With ωB97M-V without VV10//ωB97X-D3(BJ), we obtain for gaseous Sc(OAc)3 (name: tris(acetato)scandium) a total dipole moment of 0.16 D.
With ωB97X-D3(BJ), we obtain for gaseous CH3N(CH3)SiH2SiH2Cl a permanent dipole moment of 1.55 D.
Calculations on gaseous Al(dmap)(CH3)2 (dmap: 1-dimethylamino-2-propoxide) with ωB97X-D3(BJ) yield a permanent dipole moment of 5.09 D.
With ωB97M-V without VV10//ωB97X-D3(BJ), we obtain for gaseous La(NHMe)3 (name: tris(methylamido)lanthanum) a total dipole moment of 0.01 D.
Calculations on gaseous Ta(CH3S)F4 with ωB97X-D3(BJ) yield a permanent dipole moment of 2.30 D.
Calculations on gaseous Rh(hfac)(NH2)2(CO)2 (hfac: hexafluoroacetylacetonate) with ωB97X-D3(BJ) (remark: a species has a lower, rearranged form) yield a permanent dipole moment of 2.60 D.
With ωB97X-D3(BJ), we obtain for gaseous Hf(OSiH2OSiH2OH)CpCl2 a permanent dipole moment of 5.23 D.
With ωB97X-D3(BJ), we obtain for gaseous GeCl2(OCH3)2 a permanent dipole moment of 0.48 D.
With ωB97M-V without VV10//ωB97X-D3(BJ), we obtain for gaseous PdCl2(cod) (name: dichloro(1,5-cyclooctadiene)palladium) a total dipole moment of 9.41 D.